First-principles data

## ordered In0.5Ga0.5P0.5Sb0.5 (Pmm2), in the InGaAsSb lattice
PET-OMAD-S (machine-learned potential) results
polycrystalline shear modulus in the Voigt-Reuss-Hill approximation: 25.37 GPa
Hill-averaged Young's modulus: 63.33 GPa
Poisson's ratio ν_H in the Hill approximation: 0.248
polycrystalline longitudinal elastic wave velocity v_l: 3.916 km s⁻¹
polycrystalline shear wave velocity: 2.267 km s⁻¹
Debye temperature (elastic): 245.7 K

## Ga2AlP2Sb (P3m1)
DFT (PBE) results
remark: doubtful
polycrystalline shear modulus in the Voigt-Reuss-Hill approximation: 31.87 GPa
Hill-averaged Young's modulus: 81.56 GPa
elastic tensor component C11: 101.4 GPa
elastic tensor component C12: 47.92 GPa
elastic tensor component C13: 30.34 GPa
elastic tensor component C33: 135.8 GPa